* gallium(III) nitride (GaN), pair made of a B-on-Ga substitution and a Mg-on-Ga substitution, charge 0, spin 1/2, about C1 symmetry, nucleus: Ga with 4 N at 1.92 to 1.94 Å, 1.94 Å from the atom with the most spin: DD-PBE0 on HSE06 geometries (remark: the isotropic part lacks core polarization) isotropic ⁶⁹Ga hyperfine coupling a -91.9 MHz, axial ⁶⁹Ga hyperfine coupling b (A∥ = a + 2b) 3.22 MHz
* gallium(III) phosphide (GaP), pair made of an O-on-P substitution and a Ga vacancy defect, charge 0, spin 1, about C3v symmetry, nucleus: Ga with 4 P at 2.36 to 2.39 Å, 2.36 Å from the atom with the most spin, mean of 6 alike: r²SCAN on HSE06 geometries (remark: the isotropic part lacks core polarization; in a test radical the isotropic part was over 25% off the all-electron value) isotropic ⁶⁹Ga hyperfine coupling a -8.04 MHz, axial ⁶⁹Ga hyperfine coupling b (A∥ = a + 2b) 3.11 MHz
* beta-gallia, K-on-Ga substitution, charge +2, spin 2, on the Ga site with 4 O at a mean 1.84 Å, about C1 symmetry, nucleus: Ga with 6 O at 1.87 to 2.10 Å, 5.26 Å from the atom with the most spin: r²SCAN on HSE06 geometries (remark: a lower, rearranged state exists; the ground state is unsure; the isotropic part lacks core polarization; in a test radical the isotropic part was over 25% off the all-electron value) isotropic ⁶⁹Ga hyperfine coupling a -27.0 MHz, axial ⁶⁹Ga hyperfine coupling b (A∥ = a + 2b) 0.21 MHz
* gallium(III) arsenide (GaAs), pair made of a Si-on-Ga substitution and an As vacancy defect, charge +1, spin 1/2, about Cs symmetry, nucleus: Ga with 4 As at 2.44 to 2.49 Å, 4.04 Å from the atom with the most spin, mean of 2 alike: HSE06 (remark: this charge is never the stable one; the isotropic part lacks core polarization) isotropic ⁶⁹Ga hyperfine coupling a 72.8 MHz, axial ⁶⁹Ga hyperfine coupling b (A∥ = a + 2b) 8.37 MHz